First-principles data

| Crystal | Symmetry | Theory | Result |
|---|---|---|---|
| Ca2TiVO6 | P21/c | r2SCAN+U | modulus of the titanium nuclear quadrupole coupling e²Qq/h 23.4 MHz; Ti NQR frequency ν$_{NQR}$ (highest line) 5.00 MHz; electric field gradient (EFG) V$_{zz}$ at vanadium nuclei 6.44 ×10²¹ V/m²; vanadium electric field gradient (EFG) asymmetry parameter 0.08; modulus of the vanadium nuclear quadrupole coupling e²Qq/h 8.10 MHz; V NQR frequency ν$_{NQR}$ (highest line) 1.73 MHz |
| Y2Ti2Si2C | I4/mmm | r²SCAN | average QTAIM charge of Y 1.61 e; average QTAIM charge of Ti 1.43 e; average QTAIM charge of Si -2.04 e; average QTAIM charge of C -2.02 e |
| KRhO2 | P63/mmc | HSE06 | calculated direct band gap 3.49 eV; calculated band gap in the presence of spin-orbit coupling 3.23 eV |
| SrCaMg2Sn2 | P-3m1 | r²SCAN | shear modulus μ 29.8 GPa; Young's modulus 71.0 GPa; Poisson's ratio (μ) 0.19; mass per unit volume 4.03 g/cm^3; bulk modulus 35.9 GPa; A^U 0.53 |